Computed values

Within PBEsol, half-Heusler PtSbSc [F-43m, no. 216] is found to have an effective mass of electrons of 1.14 mₑ. KRb3Ag4Se4 [I4mm] (+1.8% shear strain between [001] and [110]) was studied in MACE-MPA-0 (machine-learned potential), where its softest optical mode frequency at q = 0 (negative if unstable) equals 33.86 cm⁻¹. BrCaCsI₃Rb [Imm2, no. 44] was studied in MS-B86bl, where its effective mass of electrons equals 0.38 mₑ. Within r2SCAN+SOC, Ba₂Br₅ClInTl [P1, no. 1] is found to have a computed band gap E_g of 3.53 eV.